First-principles data

BeTe (F4̄3m, cubic) (pure shear stress on the (111) plane in the [1̄1̄2] direction) was studied in DFT (r2SCAN), where its Cauchy shear stress τ under 1.4% shear deformation equals 0.52 GPa, its Cauchy shear stress τ under 3.5% shear deformation equals 1.32 GPa, its Cauchy shear stress τ under 7% shear deformation equals 2.75 GPa, its Cauchy shear stress τ under 10.5% shear deformation equals 4.26 GPa, its Cauchy shear stress τ under 14% shear deformation equals 5.79 GPa and its Cauchy shear stress τ under 17.5% shear deformation equals 7.29 GPa. an intermediate minimum on the potential energy surface for the gas-phase oxidative addition CoCl₂ + N₂H₄ → Co(NH₂)₂Cl₂ (quartet, with both the old and the new bonds) was studied in r2SCAN-D4//ωB97X-D3(BJ) (remark: not checked against measurements), where its H − H(separated reactants) at 298 K equals -119.4 kJ/mol. gaseous Cu(NH2)2I was studied in ωB97M-V//ωB97X-D3(BJ) (remark: spin-contaminated), where its singlet–triplet gap (E_T − E_S) equals 15.6 kJ/mol. Within rev-vdW-DF2, the cyclic adsorbate cyclo[CCCHCHCCHCHCH] on a Rh(100) slab (remark: this method missed its lab check) is found to have a formation energy with CH₄(g) and H₂(g) as reference states of 8.05 eV. An O atom (of a hydroxyl; neighbours In at 2.26 Å (which has 6 O), In at 2.32 Å (6 O); H at 0.973 Å; 0.97 Å from the defect) at interstitial H (charge +1; as a hydroxyl; nearest metals In at 2.5 Å, Ga at 2.6 Å, In at 2.6 Å, Ga at 2.8 Å and In at 2.8 Å) in indium gallium oxide (amorphous, 2 In per 1 Ga) (broadening width 1 eV, energies corrected to reproduce the experimental peak in ZnO) was studied in r2SCAN with a full core hole (remark: not checked against measurements; a learned potential made the glass), where its maximum cross-section σ_max of the 1st of 2 O K-edge absorption peaks equals 1.27 Mb and its cross section at the 2nd of 2 maxima in the O K-edge NEXAFS equals 0.94 Mb. Within DFT (r2SCAN), Y-substituted Al₀.₆₇Sc₀.₃₃N in the layered hexagonal phase, kept flat, with Y at 16.7% cation-site occupancy (in-plane lattice fixed to that of wurtzite (0001) at -1% biaxial strain, one Al₂₄Sc₁₆Y₈N₄₈ special quasirandom structure) (remark: the same calculation in HSE06 missed its lab check) is found to have a theoretical band gap E_g (counting any defect levels) of 1.45 eV. Within ωB97M-V/SMD//B3LYP-D4, the aqueous cleavage of the Si-C bond of SiF3-CH=CH2 (a cluster model of a low-k film, as made or after a plasma) by HF2⁻ (3 further explicit waters, etchant at 1 mol/L, associative path) (remark: this method missed its lab check) is found to have a free energy of the pre-reaction complex with respect to the isolated reactants at 25 °C of 25.1 kJ/mol, a free energy of intermediate 1 (adduct) at 25 °C with respect to the separated reactants of -8.5 kJ/mol, a free energy of the Si–F bond-forming/H-transfer transition state TS2 at 25 °C relative to the reactants at infinite separation of 19.1 kJ/mol, a ΔG(separated reactants → adduct Int2) at 25 °C of 9.9 kJ/mol, a relative Gibbs free energy G_rel of TS3 versus separated reactants, Si-C bond breaking and H transfer, 25 °C of 75.7 kJ/mol and a Gibbs free energy of the product complex relative to the separated reactants at 25 °C of -134.5 kJ/mol. The reaction Si-H + HBr → Si-Br + H2 of one molecule with one Si-H bond in hydrogenated amorphous SiCN with 21 atomic percent hydrogen (simulated as Si₄₆N₃₂C₂₆H₂₈) (one 1.49-Å bond, selected as giving a low product energy, whose attacked Si carries 1 H, 2 N and 1 C and whose leaving H carries 1 Si) was studied in r2SCAN on r2SCAN+rVV10 geometries (remark: not checked against measurements; the glass is a bond-switching model; this glass's gap and easiest reactions may be those of defects), where its energy of the pre-reaction complex relative to the gas-phase molecule and the bare glass equals 0.26 eV. A C atom (bonded to O and Co, and to 3 Ru of the surface) of intact adsorbed Co(CO)3(NO) on clean Ru(0001) surface (adsorbed at an areal density of 0.99/nm²) was studied in PBEsol ΔSCF on r2SCAN+rVV10 geometries (remark: its lab check passed, but had no case like this; partly dissociated, with a bond stretched by over 18%), where its C 1s binding energy (referenced to the Fermi level, calibrated to one measured line) equals 285.64 eV. Within r2SCAN+rVV10, a surface Cu atom (bonded to 9 Cu, and to S of the adsorbate; level with the adsorbate-free surface's top heavy atom) beside intact adsorbed SF4 on clean Cu(111) surface (adsorbed at an areal density of 1.14/nm²) is found to have a shortest Cu–Cu bond of 2.52 Å, a Cu-Cu bond length (max) of 2.54 Å and a Cu(surface)-S(adsorbate) bond distance of 2.29 Å. Within LAK ΔSCF on r2SCAN geometries, a Ti atom (bonded to 1 H at 1.95 Å, 3 N at 2.03 to 2.10 Å and 1 O at 2.21 Å; bonded to the added H; in the electrode's outer plane) at interstitial H (0.9 Å outside the electrode's outer plane) in a stack of TiN(111)/HfO₂(001)/TiN(111) heterostructure with HfO₂ in the monoclinic phase (remark: atoms' shifts narrowly missed their lab check; one small model of the interface) is found to have a Ti 2p3/2 BE (vs. E_F, calibrated to one measured line) of 454.56 eV and an E_B(Ti 2p) − mean E_B(Ti 2p, defect-free electrode interior) of -0.52 eV. Within DD-r2SCAN, the H-Ga pair (Hᵢ–Ga_{Mg}) in MgO (lowest formation energy configuration for each q) (remark: not checked against measurements) is found to have an Ω_rel at q = 0 of 11.2 Å3, a strain derivative of the formation energy in charge state 0 under tensile biaxial strain in the (001) plane of -177 meV/%, a strain sensitivity of the defect formation energy under [110] uniaxial tensile stress, signed minimum over orientations (q = 0) of -111 meV/% and a maximum ∂E_form/∂ε over orientations, uniaxial tension along [110] with lateral relaxation, charge state 0 of -54 meV/%. Within DFT (r2SCAN), Rh interstitial in a-Na₂Si₂O₅ (q = +2, ensemble mean over amorphous models, lowest-energy site in each) (remark: a learned potential made the glass) is found to have a net Bader charge of Rh of 0.98 e and a net spin moment of 1 Bohr magnetons. Within PBEsol on HSE06 geometries, Si on C's site next to Si on C's site in 4H-SiC (P63mc) (4H polytype, charge +1, spin 1/2, on the hexagonal site of C and the hexagonal site of C, about Cs symmetry, nucleus: Si with 4 Si at 2.17 to 2.22 Å, part of the defect and with the most spin, mean of 2 alike) (remark: the isotropic part lacks core polarization) is found to have an isotropic part of the ²⁹Si hyperfine tensor of -29.2 MHz and a ²⁹Si anisotropic hyperfine parameter b (with A∥ = a + 2b) of -25.1 MHz. Within ωB97X-D3(BJ), the reactant complex of the gas-phase protolysis Al(CH3CH(CH3)O)(CH3)2 + HBr → Al(CH3)2Br + CH3CH(CH3)OH (S = 0) is found to have an interatomic distance R(Al-O) for the bond cleaved during the reaction of 1.72 Å, an Al-O Mayer bond order (bond broken by the reaction) of 1.00, an interatomic distance R(H-Br) for the bond cleaved during the reaction of 1.47 Å, a H-Br Mayer bond order (bond broken by the reaction) of 0.88, an aluminum–bromine distance for the bond that the reaction forms of 4.22 Å and a Mayer bond order (MBO) of the Al–Br bond created during the reaction of 0.00. Within DFT (PBEsol), RuSi (Pm3̄m, cubic) (strained along the (100) plane normal, no lateral cell relaxation) (remark: past the first instability in r2SCAN) is found to have a true stress at 48% elongation of 48.0 GPa and a true stress at 51% elongation of 47.3 GPa.